DFT results

With HSE06 hybrid DFT, we obtain for the (100) surface of Rb2PtTe2 [Immm] (8.0 Å film) (remark: doubtful: it includes the strain energy of another functional's geometry) an E_surf of 0.69 J/m2.
With HISS, we obtain for a (1 1 0) slab of L10 VRh (t_film = 15.3 Å) (remark: doubtful: it includes the strain energy of another functional's geometry) an E_surf of 2.63 J/m2.
With DFT (PBEsol), we obtain for a (101̄0) slab of Cu₅In [P6̄2m] (t_film = 11.9 Å) an E_surf of 1.74 J/m2.
With PET-OMat-S (machine-learned potential), we obtain for the (010) surface of Ba2AuSe [Pmmn] (13.1 Å film) an E_surf of 0.26 J/m2.
With r2SCAN meta-GGA, we obtain for a (112̄0) slab of In₄NP₃ [P3m1] (t_film = 4.0 Å) an E_surf of 0.45 J/m2.
With r2SCAN+D3(BJ), we obtain for a (0 1 0) slab of barium zinc oxide [Pna2₁] (t_film = 7.3 Å) an E_surf of 0.74 J/m2.
Calculations on a (0 0 1) slab of neptunium monosulfide [Fm3̄m] (t_film = 13.5 Å) with DFT (PBEsol) yield an E_surf of 1.09 J/m2.
Calculations on the (010) surface of Sn6SSe5 [C2/m] (18.9 Å film) with HSE06 hybrid DFT (remark: doubtful: it includes the strain energy of another functional's geometry) yield an E_surf of 0.26 J/m2.
Calculations on the (001) surface of Mo4AlS8 [I-4m2] (14.5 Å film) with HSE06 hybrid DFT (remark: doubtful: it includes the strain energy of another functional's geometry) yield an E_surf of 0.40 J/m2.
Calculations on the (11-20) surface of TlNiGaF6 [P312] (10.4 Å film) with SOGGA (remark: doubtful: it includes the strain energy of another functional's geometry) yield an E_surf of 0.44 J/m2.
With PET-OMat-S (machine-learned potential), we obtain for a (112̄0) slab of Ni₃Fe [R3̄m] (t_film = 7.4 Å) an E_surf of 2.40 J/m2.
With AM05, we obtain for the (11-20) surface of NaCuBrI [P3m1] (10.8 Å film) an E_surf of 0.10 J/m2.